{"formula": "La2OS2", "sg": "Ibam", "case": "neutral S vacancy, 30-atom cell, from the pure elements", "xc": "r²SCAN", "formation energy E_f [eV]": 4.27}
{"formula": "Ti2NbMn3", "sg": "P4/mmm", "case": "neutral Ti vacancy, pure-element reservoirs, 24-atom supercell", "xc": "MACE-MPA-0 (machine-learned potential)", "formation energy E_f [eV]": 3.91}
{"formula": "ordered Ba0.5Sr0.5Zn", "sg": "R3m", "case": "neutral Ba vacancy, pure-element reservoirs, 28-atom supercell", "xc": "optPBE-vdW", "remark": "doubtful: it includes the strain energy of another functional's geometry", "formation energy E_f [eV]": 1.51}
{"formula": "YbCuSb", "sg": "P63/mmc", "case": "neutral Yb vacancy, pure-element reservoirs, 24-atom supercell", "xc": "MACE-MPA-0 (machine-learned potential)", "formation energy E_f [eV]": 3.21}
{"formula": "Ga5Al2As5Sb2", "sg": "Cm", "case": "neutral As vacancy (site 4 of 5), pure-element reservoirs, 42-atom supercell", "xc": "MACE-MPA-0 (machine-learned potential)", "formation energy E_f [eV]": 2.65}
{"formula": "Ca2IrO4", "sg": "Cmmm", "case": "neutral Ca self-interstitial, pure-element reservoirs, 28-atom supercell", "xc": "HSE06", "remark": "doubtful: it includes the strain energy of another functional's geometry", "formation energy E_f [eV]": -4.30}
{"formula": "In3Se2S", "sg": "C2/m", "case": "neutral S antisite on the Se site (site 2 of 2), pure-element reservoirs, 36-atom supercell", "xc": "rev-vdW-DF2", "remark": "doubtful: it includes the strain energy of another functional's geometry", "formation energy E_f [eV]": -0.34}
{"formula": "In2Ga2AsSb3", "sg": "Amm2", "case": "neutral Ga vacancy (next to 2 As and 2 Sb), pure-element reservoirs, 32-atom supercell", "xc": "GGA-PBEsol", "formation energy E_f [eV]": 2.06}
{"formula": "GeCr2VSe6", "sg": "R3", "case": "neutral H at an interstitial site, pure-element reservoirs, 40-atom supercell", "xc": "GGA-PBEsol", "formation energy E_f [eV]": 0.52}
{"formula": "La2RuPt3P4", "sg": "P-4m2", "case": "neutral P interstitial, 30-atom cell, from the pure elements", "xc": "r2SCAN+SOC", "remark": "doubtful: it includes the strain energy of another functional's geometry", "formation energy E_f [eV]": 1.65}
{"formula": "LaNbSi3", "sg": "P63/mmc", "case": "neutral Nb self-interstitial, pure-element reservoirs, 30-atom supercell", "xc": "HSE06", "remark": "doubtful: it includes the strain energy of another functional's geometry", "formation energy E_f [eV]": 4.11}
{"formula": "ordered ZnSe0.125Te0.875", "sg": "P3m1", "case": "neutral Te vacancy (site 1 of 7), pure-element reservoirs, 48-atom supercell", "xc": "r2SCAN+rVV10", "formation energy E_f [eV]": 3.53}
{"formula": "Ca2RuPt3Si4", "sg": "P-4m2", "case": "neutral Ca antisite on the Si site (site 2 of 3), pure-element reservoirs, 40-atom supercell", "xc": "AM05", "remark": "doubtful: it includes the strain energy of another functional's geometry", "formation energy E_f [eV]": 0.92}
{"formula": "AgAlSnTe4", "sg": "I-4", "case": "neutral Te vacancy, pure-element reservoirs, 35-atom supercell", "xc": "WC", "remark": "doubtful: it includes the strain energy of another functional's geometry", "formation energy E_f [eV]": 1.57}
{"formula": "Pt4SSe4Te3", "sg": "Pm", "case": "neutral Pt vacancy (site 3 of 4), pure-element reservoirs, 24-atom supercell", "xc": "MACE-MPA-0 (machine-learned potential)", "remark": "doubtful: it includes the strain energy of another functional's geometry", "formation energy E_f [eV]": 2.38}
{"formula": "BaSbGaS4", "sg": "P21/m", "case": "neutral S vacancy (site 2 of 3), 28-atom cell, from the pure elements", "xc": "MACE-MPA-0+D3(BJ) (machine-learned potential)", "formation energy E_f [eV]": 2.26}